Computed values

Q: What does HSE06 on r2SCAN geometries give for an H on metal at interstitial H (charge -1) in amorphous Ga-Zn oxide (Ga:Zn = 5:1) (remark: such values missed their lab check, which had only other elements; a learned potential made the glass; some sites include a lasting rearrangement of the glass; most sites probably have a lower form)?
A: The mean abs(C_Q) of ²H over 13 sites coordinated by 1 Ga and 1 Zn is 0.072 MHz.

Task: estimate the HSE06 on r2SCAN geometries result for a hydroxyl's H at interstitial H (charge -1; with two electrons trapped on metals) in amorphous indium zinc oxide with an atomic In:Zn ratio of 2:1 (remark: such values missed their lab check, which had only other elements; a learned potential made the glass; most sites may ionize in a larger cell; some sites aren't minima in HSE06; most sites include a lasting rearrangement of the glass; most sites are probably less stable than at charge +1).
Answer: magnitude of the ²H quadrupole coupling constant C_Q (e²qQ/h), mean of 6 sites whose O bonds to 3 In 0.234 MHz, ²H quadrupole coupling e²qQ/h (C_Q), average magnitude over the 3 sites with the H-bearing O bonded to 1 In and 1 Zn 0.223 MHz and ²H quadrupole coupling e²qQ/h (C_Q), average magnitude over the 9 sites with the H-bearing O bonded to 1 In and 2 Zn 0.261 MHz

Task: estimate the HSE06 on r2SCAN geometries result for an H on metal at an O vacancy holding one H (charge -1; with two electrons trapped on metals) in amorphous indium zinc oxide with an atomic In:Zn ratio of 1:1 (remark: such values missed their lab check, which had only other elements; a learned potential made the glass; most sites may ionize in a larger cell; some sites aren't minima in HSE06; most sites are probably less stable than at charge +1).
Answer: mean magnitude of the nuclear quadrupole coupling constant C_Q of ²H over the 6 sites bonded to 2 Zn 0.055 MHz